First-principles data

Calculations on a gallium-for-silicon substitution (Ga_Si) (site 4 of 7) in SnSi7C4Ge4 (space group #156) (14.3% Ga-doped) with r2SCAN yield a density of electronic states g(E) within roughly 0.4 eV on either side of the Fermi level of 0.116 states/eV per atom.